Simulation summary

* [Sn(NH3)(OH)(H2O)2]+ (solvent: water), distorted seesaw, singlet: ωB97M-V/SMD//B3LYP-D4 with no outer waters Sn–NH3 Wiberg bond index 0.46, Sn–hydroxido Wiberg BO 0.66, Wiberg bond index between tin and the aqua ligand 0.21